Simulation summary

[PBE0-D3(BJ)/SMD//B3LYP-D4] attack by water, facilitated by aqueous H2PO4⁻, that cleaves the Si–N linkage of a Si(NH2)2F-NHSiH3 cluster representing silicon nitride, 3 additional explicit H₂O, etchant at 1 mol L⁻¹, associative reaction path (remark: this method missed its lab check; ωB97M-V's Si-N barriers are far below those from measured etch rates): Gibbs energy of activation at 25 °C taken as the largest increase from the reactants or any preceding minimum = 34.2 kJ/mol, log10 of the pseudo-first-order Eyring rate constant per bond in s⁻¹ at 25 °C and 1 mol/L etchant = 6.8
[ωB97M-V/SMD//B3LYP-D4] aqueous-phase Al–O bond scission by HF + H3O⁺ in the Al2O3 model cluster AlF2(H2O)-OAl(OH)2(H2O), pathway with the new ligand coordinating to the metal first, 3 additional explicit waters, preformed etchant complex at 1 mol/L (remark: this method missed its lab check; the metal has fewer neighbors than in many solids, so may react far more easily than its film; the metal may hold too few waters; ωB97M-V's barriers on metals are below measured ones; forms with a further bridge, which can be much lower, were left out): Gibbs energy of activation at 25 °C taken as the largest increase from the reactants or any preceding minimum = 37.5 kJ/mol, log10 of the Eyring rate constant per bond (s⁻¹) at 25 °C and 1 M preassociated etchant = 6.2
[LC-ωPBE-D3(BJ)/SMD//B3LYP-D4] aqueous-phase reaction of F⁻ with SiHF2-SiH3 (Si cluster model) that breaks the Si-Si bond, 3 additional explicit waters, etchant concentration 1 mol/L, associative mechanism, alternative to the lowest-energy path located (remark: this method missed its lab check): Gibbs energy of activation at 25 °C taken as the largest increase from the reactants or any preceding minimum = 92.0 kJ/mol
[PBE0-D3(BJ)/SMD//B3LYP-D4] wet-etch step in which aqueous HF2⁻ cleaves Si(OH)2F-H at the Si-H bond, 3 additional explicit H₂O, etchant at 1 mol L⁻¹, associative reaction path (remark: this method missed its lab check): Gibbs energy of activation at 25 °C taken as the largest increase from the reactants or any preceding minimum = 51.9 kJ/mol, log10 of the pseudo-first-order Eyring rate constant per bond in s⁻¹ at 25 °C and 1 mol/L etchant = 3.7